Simulation summary

gas-phase silylation Ni(CH2CHCH2)Cp + SiHCl3 → Ni(SiCl3)Cp + CH3CHCH2 by transition-state theory with Eckart tunneling on ωB97M-V//ωB97X-D3(BJ) (remark: not checked against measurements; part of the path wasn't followed, so the barrier may be higher; needs a change of spin, so may be far slower) → log10 of the rate constant in cm³ molecule⁻¹ s⁻¹ (100 °C, singlet path, high-pressure limit) -22.5, log10 of the rate constant in cm³ molecule⁻¹ s⁻¹ (200 °C, singlet path, high-pressure limit) -20.9, log10 of the rate constant in cm³ molecule⁻¹ s⁻¹ (300 °C, singlet path, high-pressure limit) -19.8, log10 of the rate constant in cm³ molecule⁻¹ s⁻¹ (400 °C, singlet path, high-pressure limit) -19.1
hydroxylated (001) surface of monoclinic HfO₂ with 7.6 bridging OH groups per nm², surface Hf atom (bonded to 7 O; 1.4 Å below the adsorbate-free surface's top heavy atom) beside reacted XeF2 (split into Xe (with no bond to the surface) and 2 × F (on Hf)), 0.95 nm⁻² coverage by r2SCAN+rVV10 (remark: other products may be lower) → shortest bond length Hf-O 1.95 Å, longest bond length Hf-O 2.48 Å
Ge, complex of the O interstitial and C on a lattice site, at the measured lattice, charge 0, Cs symmetry, local vibrational mode: the 4th highest of 5 by DFT (r2SCAN) → harmonic wavenumber 488 cm-1, harmonic wavenumber (¹³C in place of ¹²C at the defect's C) 470 cm-1
amorphous gallium-zinc oxide (1:5 Ga:Zn), O atom (bonded to 1 Ga and 2 Zn; 3.13 Å from the defect) at interstitial H (charge -1; as H on metal; nearest metals Zn at 1.6 Å, Zn at 1.7 Å, Zn at 2.8 Å, Zn at 3.1 Å and Zn at 3.2 Å) by HSE06 on r2SCAN geometries (remark: such values missed their lab check; a learned potential made the glass; usually not the lowest form at this charge; includes a lasting rearrangement of the glass; the sign means little, as η is near 1) → quadrupole coupling C_Q of ¹⁷O 4.79 MHz
unsupported (001) nanosheet comprising 6 cationic layers of antipolar Pbca-Hf₀.₅Zr₀.₅O₂, indexed with a = 10.0 Å, b = 5.2 Å, c = 5.1 Å, alternating Hf/Zr layers, coverage of 2 HF per 53 Å² surface cell on each side by one-shot HSE06 on r2SCAN+rVV10 orbitals and geometries (remark: not checked against measurements; sensitive to the arrangement of H; the k-mesh can miss a band edge) → ionisation energy (mean of both faces) 8.08 eV, electron affinity (mean of both faces) 2.17 eV, calculated band gap (counting any surface states) 5.9 eV
SiFCH₃* → CH₃* + SiF* step on the Si-terminated ZrSi₂(021) slab (bulk axes ordered c < a < b) by harmonic transition-state theory on optB88-vdW//rev-vdW-DF2 (remark: the same calculation in rev-vdW-DF2 missed its lab check on barriers) → log10 of the forward rate constant in s⁻¹ (200 °C) -2.4, log10 of the forward rate constant in s⁻¹ (300 °C) 0.1, log10 of the forward rate constant in s⁻¹ (400 °C) 1.9, log10 of the backward rate constant in s⁻¹ (300 °C, per site at unit coverages) -3.3
amorphous-phase Ti₇₂Al₁₈N₁₀, quenched from the melt by r2SCAN on PBEsol geometries (remark: one sample is partly crystalline; a learned potential made the glass) → density of states at the Fermi level 0.93 states/(eV atom)
AlAs, Ge hopping between interstitial positions, path: the lowest for long-range travel, charge +2 by hybrid DFT (HSE06) (remark: not checked against measurements) → lowest principal value of the saddle's elastic dipole less the ground state's orientation average (positive if it expands the crystal) -3.4 eV, middle principal value of the saddle's elastic dipole less the ground state's orientation average (positive if it expands the crystal) 7.1 eV, highest principal value of the saddle's elastic dipole less the ground state's orientation average (positive if it expands the crystal) 7.1 eV